First-principles data

We ran LAK on r2SCAN geometries on a Ga atom (bonded to 4 O; 3.01 Å from the defect) at an O vacancy holding one H (charge +1; as H on metal; the missing O was bonded to 1 Ga and 2 Zn; nearest metals Ga at 1.9 Å, Zn at 2.1 Å, Zn at 2.2 Å, Zn at 3.0 Å and Ga at 3.0 Å) in low-density a-InGaZnO₄ model with ρ = 5.24 g·cm⁻³ (remark: such values missed their lab check; a learned potential made the glass; includes a lasting rearrangement of the glass; the sign means little, as η is near 1) and found that its ⁷¹Ga NMR quadrupolar coupling parameter C_Q is 14.8 MHz.